Simulation summary

## RbCr₅O₈ (C2/m)
r2SCAN+U results
electron density of states mass: 9.6 m_e
effective density of conduction states at 300 K: 7.5e+20 per cm³
distance to the next conduction band of its spin: 0.01 eV
hole mass: 5.4 m_e
hole density of states mass: 5.2 m_e
effective density of valence states at 300 K: 2.9e+20 per cm³

## NaAl(SO₄)₂ (C2/m)
r²SCAN results
electron density of states mass: 0.53 m_e
effective density of conduction states at 300 K: 9.8e+18 per cm³
distance to the next conduction band: 1.56 eV
hole mass: 2.2 m_e
hole density of states mass: 3.3 m_e
effective density of valence states at 300 K: 1.5e+20 per cm³

## hauerite (MnS2) (Pa-3)
r²SCAN results
electron density of states mass: 8.1 m_e
effective density of conduction states at 300 K: 5.7e+20 per cm³
distance to the next conduction band of its spin: 0.00 eV
hole mass: 0.98 m_e
hole density of states mass: 1.1 m_e
effective density of valence states at 300 K: 2.9e+19 per cm³

## Mn₂F₇ (C2/m)
r2SCAN+U results
electron density of states mass: 1.9 m_e
effective density of conduction states at 300 K: 6.7e+19 per cm³
distance to the next conduction band of its spin: 0.52 eV
distance to the conduction bottom of the other spin: 2.15 eV
hole mass: 2.5 m_e
hole density of states mass: 3.3 m_e

## Fr₂NaGaCl₆ (Fm3̄m)
r2SCAN+rVV10 results
electron density of states mass: 0.48 m_e
effective density of conduction states at 300 K: 8.2e+18 per cm³
distance to the next conduction band: 3.21 eV
hole mass: 2.7 m_e
hole density of states mass: 9.7 m_e
effective density of valence states at 300 K: 7.6e+20 per cm³

## C₁₁H₁₃NO (P2₁)
r2SCAN+rVV10 results
electron density of states mass: 6.8 m_e
effective density of conduction states at 300 K: 4.4e+20 per cm³
distance to the next conduction band: 0.00 eV
hole mass: 4.9 m_e
hole density of states mass: 4.1 m_e
effective density of valence states at 300 K: 2.1e+20 per cm³

## NaGa₂PaCl₈ (P2/m)
r2SCAN+rVV10 results
electron density of states mass: 31 m_e
effective density of conduction states at 300 K: 4.3e+21 per cm³
distance to the next conduction band: 0.25 eV
hole mass: 4.2 m_e
hole mass within layers: 4.9 m_e
hole density of states mass: 3.4 m_e

## C₁₀H₁₁NTe (P1̄)
r2SCAN+rVV10 results
electron density of states mass: 5.0 m_e
effective density of conduction states at 300 K: 2.8e+20 per cm³
distance to the next conduction band: 0.02 eV
hole mass: 5.8 m_e
hole density of states mass: 7.3 m_e
effective density of valence states at 300 K: 5e+20 per cm³